crystal & space group & case & theory & remark & result & experiment \\
\hline
VBr3 & C2/m & spins alternating (001) planes & HSE06+D3(BJ) & - & volume 26 Å³/atom & - \\
Ba2HfOS3 & Immm & - & r2SCAN & - & elastic Debye temperature 305.2 K & - \\
CsAgAu2Se2 & C2/c & - & SevenNet-l3i5 (machine-learned potential) & - & volume 35 Å³/atom & - \\
Co5Si3 & Cmmm & constrained to the Co5Ge3 lattice & v2-sregTM & - & density of states within about 0.2 eV of the Fermi level 0.487 states/eV per atom; spin polarisation near the Fermi level 12.23 %; largest spin moment on one atom 0.781 μB & - \\
ScZrP2 & P4/mmm & - & PET-OMAD-S (machine-learned potential) & - & volume 18 Å³/atom & - \\
Er-211 & Immm & - & r2SCAN & - & net moment 0.7 μB/atom & - \\
rocksalt vanadium(IV) carbide & Fm-3m & - & r2SCAN & - & theoretical band gap 0.0 eV & band gap = 0 eV (NaCl type, a metal, no gap) \\
MnRu2PtNi4 & P4/mmm & - & MACE-MPA-0 (machine-learned potential) & without LO-TO splitting & top optical phonon 216 cm-1 & - \\